{"compound": "lone Cu adatom on 3% biaxially compressed W(110)", "method": "r2SCAN+rVV10", "nearest-neighbor W distance at the saddle point of the minimum-barrier hop [Å]": 2.48, "height h at the TS of the most favorable hop, above the top atom of the clean surface [Å]": 2.08, "q_Bader(TS), lowest-barrier hop [e]": -0.13, "magnitude of the Hirshfeld atomic spin population N↑ − N↓ of the adatom at the easiest hop's saddle point [μ_B]": 0.00}
{"compound": "cubic indium arsenide", "space_group": "F-43m", "system": "Sn_{In} defect, charge +1, no free-carrier scattering, 1e20 defects/cm³", "method": "HSE06 (partly with r2SCAN force constants) + T-matrix and Boltzmann transport", "remark": "the same calculation in r2SCAN missed its lab check on dopants that give free carriers", "lattice thermal conductivity at 300 K with defect scattering from the mass difference only [W m⁻¹ K⁻¹]": 27.2}